DFT results

## LuYSe2F2 (R-3m), +1.6% biaxial strain parallel to (0001), zero out-of-plane strain
PBE results
CBM effective mass: 0.54 m₀

## MoWS2Se2 (P-6m2), uniaxially strained by +1.5% along [1-100]
GFN1-xTB (tight binding) results
CBM effective mass: 0.57 m₀

## PbCs2F6 (Fm-3m)
PBE results
CBM effective mass: 1.21 m₀

## GeSi2N4 (P21/m), -1% biaxial strain parallel to (010)
PBEsol results
remark: doubtful
CBM effective mass: 0.48 m₀

## BaSrHfPbO6 (F-43m)
PBE results
CBM effective mass: 0.33 m₀

## Ga3In2P2As3 (Imm2), -4.5% axial strain along [001] at fixed cross-section
LDA results
CBM effective mass: 0.04 m₀

## Ti2N2O (Cmc21), -3% biaxial strain parallel to (100), zero out-of-plane strain
PBEsol results
CBM effective mass: 1.24 m₀

## HfSiO4 (F-43m)
PBE results
CBM effective mass: 0.65 m₀

## 3R-MoSSe (R3m), -1% uniaxial strain along [11-20]
GFN1-xTB (tight binding) results
remark: doubtful
CBM effective mass: 0.90 m₀

## PdK2C2 (P-3m1), with the lattice vectors of Rb2PdC2
PBEsol results
CBM effective mass: 0.37 m₀

## K2SeBr6 (Fm-3m)
PBE results
CBM effective mass: 0.39 m₀

## h-BN (P63/mmc), +1.6% uniaxial strain along [11-20], other dimensions held
rev-vdW-DF2 results
CBM effective mass: 0.52 m₀

## Pt2Sn2S7Se (Cm), uniaxially strained by +1.5% along [100]
r2SCAN+rVV10 results
CBM effective mass: 0.54 m₀

## W3S4Se2, two-dimensional (2D) nanosheet, biaxial strain ε∥ = -1.2%
PBEsol results
remark: doubtful
CBM effective mass: 0.61 m₀

## Hf2SiGeO8 (Pmmm)
PBE results
CBM effective mass: 0.34 m₀

## ordered Sn0.25Ge0.75O2 (Immm)
PBE results
remark: doubtful
CBM effective mass: 0.19 m₀